rVV10 predicts that CdGe2Br6 (space group P-3m1) has a calculated bandgap of 2.1 eV.